Relaxed structures from a DFT study of interstitial Li at the P core of the perfect 60° dislocation in GaP (F-43m)

They can include metastable forms and reference structures, such as a clean host or a free molecule. Learned potentials proposed many of the starting structures, and made any amorphous part.

The defect in the dipole's cell (Ga288LiP288, charge -1), relaxed in r2SCAN:
577
Lattice="18.2202 -18.9769 -0.8794 21.7806 18.9769 0.4988 0 0 15.4207" pbc="T T T"
P 23.836 -0.406 -0.214
P 22.118 -3.559 0.009
Ga 17.619 -2.763 -0.008
Ga 24.338 -2.744 0.012
P 10.686 -0.787 -0.02
P 20.063 -6.718 0.147
Ga 22.283 -5.925 0.131
P 15.462 -3.597 0.072
P 19.855 -16.202 0.187
Ga 15.492 -15.427 0.238
Ga 22.138 -15.403 0.189
P 22.296 -13.031 0.218
Ga 17.856 -12.25 0.243
Ga 24.567 -12.267 0.239
P 17.901 -9.887 0.244
P 24.62 -9.873 0.218
Ga 20.116 -9.085 0.204
P 26.88 -6.638 0.195
Ga 15.629 -5.952 0.204
P 29.179 -3.28 0.166
Ga 11.177 -3.087 0.199
P 15.646 -13.065 0.299
Ga 26.875 -9.056 0.258
Ga 29.138 -5.731 0.258
Ga 13.518 -9.139 0.356
P 13.466 -6.804 0.351
Ga 31.647 -2.618 0.447
P 11.322 -9.91 0.478
Ga 9.091 -6.161 0.575
P 38.919 -0.418 0.618
P 32.299 -0.313 0.647
Ga 34.59 0.402 0.624
P 6.87 -6.796 0.688
P 9.076 -3.867 0.684
Ga 4.983 -2.743 0.841
P 35.059 2.747 0.794
Ga 33.105 6.748 0.921
P 5.535 -0.421 1.038
Ga 1.186 0.428 1.001
Ga 30.882 3.789 0.966
P 30.882 6.094 1.029
Ga 7.875 0.317 1.061
P 8.489 2.642 1.114
Ga 28.658 9.864 1.125
P 28.718 3.029 1.187
P 10.88 5.787 1.226
Ga 26.487 6.816 1.229
P 13.132 9.094 1.24
P 26.447 9.14 1.232
Ga 10.905 3.339 1.25
P 24.33 5.945 1.321
Ga 13.129 6.675 1.293
P 19.874 9.08 1.335
Ga 15.392 9.884 1.306
Ga 22.091 9.885 1.313
P 22.147 12.249 1.335
P 15.455 12.271 1.304
Ga 17.726 13.038 1.347
Ga 24.359 13.074 1.3
P 15.619 2.736 1.429
Ga 24.473 3.588 1.383
P 17.693 5.917 1.37
Ga 19.915 6.713 1.367
P 17.93 15.403 1.397
P 24.538 15.431 1.374
Ga 20.211 16.217 1.41
P 22.313 2.754 1.468
Ga 17.843 3.548 1.453
P 13.817 -0.477 1.554
Ga 16.01 0.382 1.615
P 20.517 -0.418 1.691
P 27.155 -0.333 1.703
Ga 22.691 0.405 1.676
Ga 29.111 0.82 1.767
P 18.754 -3.569 1.939
Ga 20.946 -2.764 1.908
P 25.575 -3.502 1.982
Ga 14.34 -2.808 1.98
Ga 27.837 -2.626 2.021
Ga 18.781 -15.403 2.122
Ga 21.187 -12.239 2.146
P 21.239 -9.868 2.134
Ga 23.48 -9.08 2.135
P 16.74 -6.741 2.129
P 23.446 -6.701 2.073
Ga 18.932 -5.93 2.066
Ga 25.684 -5.88 2.099
Li 11.404 -1.353 2.083
P 16.542 -16.231 2.152
P 18.949 -13.038 2.163
Ga 14.584 -12.257 2.24
P 27.997 -9.903 2.205
Ga 16.801 -9.098 2.176
P 30.268 -6.605 2.215
P 12.23 -3.719 2.239
P 14.609 -9.912 2.268
Ga 12.351 -6.063 2.291
Ga 32.561 -5.877 2.346
Ga 10.218 -9.178 2.428
P 32.729 -3.498 2.384
Ga 35.074 -2.751 2.448
P 10.184 -6.866 2.483
P 35.615 -0.422 2.545
Ga 5.845 -5.968 2.642
Ga 37.882 0.4 2.552
Ga 31.342 0.649 2.615
P 5.948 -3.623 2.737
Ga 8.161 -2.967 2.672
Ga 34.074 3.615 2.744
P 34.164 5.952 2.827
P 2.221 -0.391 2.924
P 31.876 2.934 2.86
P 8.788 -0.691 3.019
Ga 4.503 0.424 2.957
P 5.011 2.762 2.995
Ga 7.357 3.49 3.037
Ga 29.788 6.822 2.982
P 29.765 9.136 3.032
Ga 27.654 3.774 3.128
P 7.463 5.884 3.055
P 27.586 6.09 3.144
Ga 9.746 6.646 3.131
Ga 12.009 9.943 3.147
P 12.181 2.668 3.239
P 14.308 5.91 3.246
P 16.523 9.087 3.244
P 23.184 9.094 3.234
Ga 25.374 9.922 3.173
P 25.412 12.265 3.212
P 25.573 2.799 3.316
Ga 14.431 3.53 3.323
P 21.036 5.924 3.3
Ga 16.552 6.71 3.285
Ga 23.232 6.735 3.252
Ga 18.764 9.873 3.262
P 18.829 12.242 3.273
Ga 21.067 13.046 3.271
P 21.269 15.409 3.329
Ga 23.511 16.248 3.314
P 19.001 2.754 3.405
Ga 21.195 3.562 3.381
Ga 12.709 0.361 3.486
P 17.183 -0.42 3.583
P 23.837 -0.405 3.64
Ga 19.366 0.399 3.579
Ga 25.99 0.464 3.585
Ga 17.616 -2.764 3.843
P 15.46 -3.602 3.922
P 22.119 -3.559 3.863
Ga 24.339 -2.743 3.866
P 19.856 -16.202 4.041
Ga 22.138 -15.402 4.045
P 20.063 -6.718 4.001
P 26.88 -6.636 4.05
Ga 22.283 -5.925 3.985
P 29.179 -3.279 4.021
Ga 15.492 -15.426 4.092
P 22.297 -13.031 4.073
Ga 17.857 -12.25 4.097
Ga 24.567 -12.265 4.096
P 17.901 -9.887 4.099
P 24.62 -9.871 4.073
Ga 20.117 -9.085 4.059
Ga 26.875 -9.055 4.114
Ga 15.63 -5.957 4.055
Ga 29.138 -5.731 4.113
P 15.646 -13.065 4.153
Ga 13.516 -9.133 4.205
P 13.463 -6.796 4.202
P 10.695 -0.649 4.209
P 11.322 -9.908 4.334
Ga 11.182 -2.969 4.281
Ga 31.647 -2.617 4.302
Ga 9.1 -6.145 4.444
P 6.878 -6.786 4.548
P 38.919 -0.418 4.472
P 32.3 -0.313 4.502
Ga 34.59 0.403 4.479
P 9.088 -3.85 4.566
P 35.059 2.747 4.649
Ga 4.989 -2.745 4.691
Ga 30.882 3.79 4.822
Ga 33.105 6.749 4.776
P 5.526 -0.42 4.886
Ga 7.852 0.319 4.914
Ga 1.186 0.428 4.856
P 30.883 6.095 4.884
P 8.487 2.645 4.97
P 28.718 3.03 5.042
Ga 28.662 9.873 4.983
Ga 10.905 3.357 5.124
P 10.877 5.799 5.084
Ga 26.489 6.82 5.084
P 13.133 9.097 5.096
P 26.451 9.145 5.088
Ga 24.475 3.59 5.238
P 17.697 5.923 5.226
P 24.332 5.947 5.177
Ga 13.128 6.678 5.153
Ga 19.918 6.717 5.223
P 19.876 9.083 5.191
Ga 15.392 9.885 5.162
Ga 22.093 9.887 5.168
P 15.455 12.272 5.16
P 22.149 12.251 5.19
Ga 17.727 13.038 5.202
Ga 24.362 13.075 5.154
P 24.542 15.432 5.225
P 15.63 2.745 5.288
P 22.314 2.756 5.324
Ga 17.85 3.556 5.311
P 17.93 15.403 5.252
Ga 20.211 16.217 5.265
P 13.891 -0.489 5.43
P 20.517 -0.417 5.545
Ga 16.044 0.393 5.48
Ga 22.691 0.406 5.529
P 27.155 -0.333 5.558
Ga 29.112 0.82 5.62
P 18.753 -3.569 5.792
P 25.575 -3.501 5.837
Ga 14.362 -2.815 5.841
Ga 20.946 -2.763 5.761
P 23.446 -6.701 5.928
Ga 18.932 -5.93 5.92
Ga 27.837 -2.625 5.876
P 16.542 -16.232 6.006
Ga 18.781 -15.403 5.976
P 18.949 -13.039 6.017
Ga 21.187 -12.239 6.001
P 21.24 -9.869 5.989
Ga 16.801 -9.098 6.03
Ga 23.48 -9.079 5.99
P 16.74 -6.741 5.983
Ga 25.684 -5.879 5.954
Ga 14.583 -12.255 6.093
P 14.607 -9.909 6.118
P 27.995 -9.9 6.062
P 30.268 -6.604 6.071
Ga 12.372 -6.057 6.155
Ga 32.56 -5.877 6.201
P 12.279 -3.732 6.152
P 32.728 -3.498 6.239
Ga 10.22 -9.173 6.285
P 10.2 -6.863 6.342
Ga 35.073 -2.751 6.303
P 35.615 -0.423 6.4
Ga 37.882 0.399 6.407
Ga 5.839 -5.969 6.501
Ga 8.135 -2.967 6.537
Ga 31.342 0.649 6.47
P 5.929 -3.628 6.597
Ga 34.074 3.615 6.599
P 31.876 2.934 6.715
P 34.164 5.953 6.682
P 2.221 -0.391 6.778
Ga 4.503 0.423 6.815
Ga 29.789 6.824 6.837
P 8.761 -0.701 6.854
P 5.01 2.761 6.85
Ga 7.356 3.49 6.893
P 7.463 5.885 6.911
P 29.768 9.139 6.888
Ga 27.655 3.776 6.983
P 27.587 6.092 6.999
Ga 9.745 6.65 6.99
Ga 12.009 9.945 7.004
Ga 25.373 9.921 7.029
P 12.172 2.628 7.078
P 14.303 5.898 7.101
Ga 16.546 6.705 7.14
Ga 23.232 6.735 7.107
P 16.521 9.084 7.099
P 23.183 9.094 7.089
Ga 18.762 9.872 7.117
P 18.828 12.241 7.128
P 25.408 12.263 7.068
Ga 21.067 13.046 7.126
Ga 12.621 0.265 7.233
P 25.574 2.8 7.171
Ga 14.413 3.511 7.175
Ga 21.197 3.563 7.238
P 21.037 5.925 7.155
P 21.27 15.409 7.183
Ga 23.513 16.247 7.167
P 19.004 2.755 7.261
P 17.2 -0.42 7.445
Ga 19.376 0.401 7.44
Ga 25.99 0.464 7.44
P 23.837 -0.404 7.495
P 22.12 -3.559 7.717
Ga 17.627 -2.764 7.702
Ga 24.339 -2.743 7.721
Ga 22.283 -5.925 7.84
P 15.476 -3.605 7.785
P 19.855 -16.202 7.897
Ga 15.493 -15.429 7.946
Ga 22.137 -15.403 7.901
P 22.296 -13.031 7.929
P 24.62 -9.871 7.929
Ga 20.117 -9.085 7.913
P 20.064 -6.719 7.855
P 26.88 -6.635 7.906
Ga 15.635 -5.958 7.912
P 29.179 -3.278 7.877
P 15.647 -13.068 8.004
Ga 17.857 -12.252 7.952
Ga 24.567 -12.266 7.952
P 17.902 -9.888 7.952
Ga 26.874 -9.053 7.97
Ga 29.137 -5.73 7.969
P 10.658 -0.668 7.984
Ga 13.52 -9.139 8.063
P 13.473 -6.808 8.062
Ga 11.183 -2.935 8.084
P 11.324 -9.909 8.189
Ga 31.647 -2.617 8.158
Ga 9.101 -6.141 8.295
P 38.918 -0.418 8.328
Ga 34.591 0.402 8.335
P 6.88 -6.786 8.402
P 9.097 -3.85 8.413
P 32.301 -0.313 8.357
Ga 4.978 -2.744 8.55
P 35.06 2.746 8.504
Ga 33.105 6.749 8.631
P 5.523 -0.424 8.743
Ga 1.185 0.428 8.71
Ga 30.882 3.79 8.677
P 30.883 6.094 8.739
Ga 7.859 0.31 8.751
P 8.486 2.639 8.822
Ga 28.662 9.873 8.838
P 28.718 3.03 8.897
P 10.877 5.788 8.935
Ga 26.489 6.82 8.94
P 26.452 9.145 8.943
Ga 10.905 3.338 8.962
P 24.332 5.948 9.032
Ga 13.125 6.674 9.005
P 13.132 9.094 8.951
P 19.874 9.081 9.046
Ga 15.391 9.884 9.017
Ga 22.091 9.886 9.023
P 22.146 12.249 9.045
P 15.455 12.271 9.015
Ga 24.358 13.074 9.01
P 15.623 2.736 9.138
Ga 24.475 3.591 9.093
P 17.694 5.919 9.08
Ga 19.915 6.715 9.077
Ga 17.726 13.038 9.057
P 17.929 15.403 9.106
P 24.534 15.43 9.082
Ga 20.21 16.217 9.119
P 13.867 -0.504 9.238
P 22.315 2.756 9.18
Ga 17.843 3.55 9.164
Ga 16.018 0.38 9.322
P 20.525 -0.417 9.403
P 27.154 -0.333 9.413
Ga 22.696 0.407 9.387
Ga 29.112 0.819 9.466
P 18.763 -3.57 9.648
Ga 20.952 -2.763 9.618
P 25.574 -3.501 9.693
Ga 14.349 -2.809 9.69
Ga 27.836 -2.625 9.731
Ga 18.781 -15.403 9.832
P 21.238 -9.868 9.845
Ga 23.479 -9.079 9.846
P 16.746 -6.745 9.838
P 23.445 -6.7 9.784
Ga 18.936 -5.931 9.776
Ga 25.683 -5.879 9.81
P 16.541 -16.231 9.862
P 18.948 -13.038 9.874
Ga 14.586 -12.266 9.946
Ga 21.186 -12.239 9.857
P 27.996 -9.904 9.916
Ga 16.804 -9.101 9.885
P 30.268 -6.605 9.926
P 14.615 -9.925 9.969
Ga 12.369 -6.051 10
P 12.262 -3.728 9.975
Ga 10.22 -9.173 10.139
Ga 32.56 -5.877 10.056
P 32.729 -3.498 10.095
P 10.198 -6.864 10.194
Ga 35.075 -2.751 10.159
P 35.616 -0.423 10.256
Ga 37.884 0.399 10.263
Ga 31.339 0.648 10.323
Ga 5.838 -5.97 10.353
P 5.93 -3.63 10.449
Ga 8.138 -2.971 10.377
Ga 34.074 3.613 10.453
P 34.164 5.95 10.536
P 2.217 -0.392 10.634
P 31.876 2.933 10.57
P 8.763 -0.704 10.692
Ga 4.498 0.42 10.666
P 5.009 2.759 10.705
Ga 7.356 3.485 10.743
Ga 29.788 6.823 10.692
P 29.767 9.137 10.742
Ga 27.655 3.774 10.838
P 7.463 5.881 10.765
Ga 9.745 6.644 10.839
P 12.17 2.62 10.924
P 27.587 6.09 10.854
P 23.182 9.092 10.944
Ga 12.008 9.943 10.858
Ga 25.372 9.92 10.884
P 25.407 12.262 10.922
Ga 12.614 0.253 11.046
P 25.573 2.799 11.027
Ga 14.409 3.507 11.024
P 14.302 5.895 10.954
P 21.035 5.924 11.01
Ga 16.544 6.703 10.993
Ga 23.231 6.734 10.962
P 16.519 9.082 10.953
Ga 18.761 9.87 10.972
P 18.826 12.239 10.983
Ga 21.064 13.044 10.981
P 21.264 15.408 11.038
Ga 23.505 16.247 11.022
P 19.001 2.753 11.115
Ga 21.194 3.562 11.092
P 17.196 -0.423 11.288
Ga 19.372 0.399 11.291
Ga 25.991 0.464 11.297
P 23.837 -0.404 11.354
P 15.478 -3.608 11.629
P 22.119 -3.558 11.576
Ga 17.627 -2.765 11.552
Ga 24.339 -2.743 11.578
P 20.063 -6.718 11.714
Ga 22.283 -5.924 11.697
P 29.178 -3.279 11.732
P 19.855 -16.203 11.753
Ga 15.492 -15.427 11.804
Ga 22.138 -15.404 11.755
P 22.296 -13.032 11.784
Ga 17.856 -12.25 11.809
Ga 24.567 -12.267 11.805
P 17.901 -9.887 11.811
P 24.62 -9.873 11.784
Ga 20.116 -9.084 11.77
Ga 26.874 -9.056 11.824
P 26.88 -6.637 11.761
Ga 15.636 -5.96 11.764
Ga 29.137 -5.731 11.823
P 10.656 -0.669 11.823
P 15.645 -13.065 11.864
Ga 13.525 -9.158 11.907
P 13.482 -6.833 11.893
Ga 11.18 -2.939 11.905
P 11.324 -9.914 12.042
Ga 31.647 -2.617 12.013
Ga 9.099 -6.141 12.146
P 38.919 -0.418 12.185
P 32.299 -0.313 12.211
Ga 34.59 0.402 12.19
P 6.878 -6.788 12.256
P 9.094 -3.848 12.263
Ga 4.972 -2.747 12.396
P 35.059 2.746 12.36
Ga 30.882 3.787 12.531
Ga 33.105 6.745 12.485
P 5.519 -0.427 12.594
Ga 7.854 0.301 12.583
Ga 1.187 0.427 12.568
P 30.882 6.092 12.594
P 8.484 2.631 12.675
Ga 28.66 9.871 12.691
P 28.718 3.028 12.752
Ga 10.899 3.334 12.802
P 10.877 5.785 12.788
Ga 26.488 6.818 12.794
P 13.132 9.092 12.805
P 26.45 9.143 12.798
Ga 24.473 3.589 12.948
P 17.693 5.918 12.934
P 24.331 5.946 12.887
Ga 13.125 6.671 12.857
Ga 19.914 6.713 12.932
P 19.873 9.08 12.901
Ga 15.39 9.883 12.872
Ga 22.089 9.885 12.877
P 22.144 12.248 12.9
P 15.455 12.27 12.87
Ga 17.726 13.037 12.913
Ga 24.355 13.072 12.863
P 24.529 15.429 12.934
P 15.622 2.734 12.99
P 22.312 2.755 13.034
Ga 17.841 3.549 13.018
P 17.93 15.403 12.963
Ga 20.211 16.217 12.977
P 13.876 -0.506 13.075
Ga 16.023 0.378 13.166
Ga 22.689 0.405 13.243
P 20.514 -0.417 13.26
P 27.155 -0.334 13.269
Ga 29.111 0.819 13.332
P 18.754 -3.568 13.506
P 25.575 -3.502 13.548
Ga 14.368 -2.805 13.535
Ga 20.946 -2.763 13.475
P 23.446 -6.701 13.639
Ga 18.931 -5.929 13.633
Ga 27.837 -2.626 13.586
P 16.542 -16.231 13.718
Ga 18.781 -15.403 13.688
P 18.948 -13.038 13.729
Ga 21.186 -12.239 13.712
P 21.239 -9.868 13.7
Ga 16.8 -9.097 13.743
Ga 23.48 -9.08 13.701
P 16.739 -6.74 13.698
Ga 25.683 -5.88 13.665
P 12.306 -3.798 13.746
Ga 14.584 -12.257 13.807
P 14.608 -9.913 13.833
P 27.996 -9.906 13.771
P 30.267 -6.606 13.781
Ga 12.383 -6.109 13.83
Ga 32.56 -5.877 13.911
P 32.728 -3.499 13.95
Ga 10.217 -9.182 13.991
P 10.197 -6.872 14.043
Ga 35.074 -2.751 14.014
P 35.615 -0.422 14.111
Ga 37.882 0.399 14.118
Ga 5.83 -5.981 14.205
Ga 8.107 -2.997 14.219
Ga 31.342 0.648 14.18
P 5.904 -3.64 14.303
Ga 34.074 3.615 14.309
P 31.876 2.934 14.426
P 34.164 5.952 14.392
P 2.224 -0.392 14.492
Ga 4.509 0.421 14.524
Ga 29.787 6.819 14.546
P 8.691 -0.719 14.557
P 5.011 2.759 14.561
Ga 7.357 3.483 14.595
P 7.464 5.879 14.62
P 29.764 9.133 14.596
Ga 27.654 3.773 14.693
P 27.585 6.088 14.709
Ga 9.747 6.641 14.693
Ga 12.009 9.942 14.712
Ga 25.369 9.915 14.738
P 12.165 2.636 14.78
P 14.302 5.895 14.809
Ga 16.546 6.702 14.849
Ga 23.229 6.732 14.817
P 16.52 9.082 14.809
P 23.179 9.09 14.799
Ga 18.762 9.87 14.828
P 18.827 12.239 14.838
P 25.4 12.257 14.776
Ga 21.067 13.045 14.837
Ga 12.646 0.297 14.873
P 25.573 2.798 14.882
Ga 14.415 3.51 14.878
Ga 21.192 3.56 14.947
P 21.034 5.922 14.865
P 21.269 15.408 14.895
Ga 23.512 16.247 14.88
P 18.998 2.752 14.97
P 17.176 -0.422 15.15
Ga 19.36 0.398 15.151
Ga 25.99 0.463 15.151
